crystal	case	method	remark	result
unsupported 6-cation-layer (001) slab cleaved from ferroelectric o-HfO2 (Pca21)	polar axis: c, cell area: 26 Å², HCl uptake: 2 per face per cell, face labels: as-cut polarization	one-shot HSE06 on r2SCAN+rVV10 orbitals and geometries	not checked against measurements; the film left that phase as it relaxed, and what it became depends on the search	surface excess energy per unit area relative to the parent crystal and gaseous HCl at 0 K, averaged over both sides -0.026 J/m^2
unsupported 8-cation-layer (011) slab cleaved from ferroelectric o-Hf0.5Zr0.5O2 (Pca21)	polarization along c, alternating Hf and Zr planes, 2 F⁻ adsorbed on the positive surface and as many O replaced by F on the negative surface per 37 Å² cell	PBEsol on r2SCAN+rVV10 geometries	not checked against measurements; includes the effect of the field from its faces' net charge; it may have no barrier to the lower form; only metastable	excess energy normalised to surface area, averaged over both sides, taking the crystal and free HF and H2O at 0 K as zero 0.665 J/m^2; energy above the monoclinic bulk (space group P21/c), with HF and H2O referenced to the free molecules at 0 K 249.6 meV per cation
slab model of the cubic ZrO2 (111) surface (Fm-3m, free-standing, 5 cation layers)	2 × (O → NH) per face per cell, cell area 45 Å²	PBEsol on r2SCAN+rVV10 geometries	not checked against measurements; the film left that phase as it relaxed, and what it became depends on the search	excess energy normalised to surface area, averaged over both sides, taking the crystal and free NH3 and H2O at 0 K as zero 1.604 J/m^2; energy above the monoclinic bulk (space group P21/c), with NH3 and H2O referenced to the free molecules at 0 K 590.8 meV per cation
free-standing wz-ZnO(0001) (bulk space group P6_3mc, thickness of 6 cation layers)	adsorption of OH⁻ at the positive polar face and H⁺ at the opposite face, each at an areal density of 3 per 36 Å², 2×2 cell	r2SCAN on r2SCAN+rVV10 geometries	not checked against measurements; unsure, as the film's gap is nearly or fully closed in r2SCAN+rVV10; includes the effect of the field from its faces' net charge	surface excess energy per unit area relative to the parent crystal and gaseous H2O at 0 K, averaged over both sides 0.811 J/m^2; E_rel (refs. bulk P63mc WZ and free H2O, 0 K) 152.5 meV per cation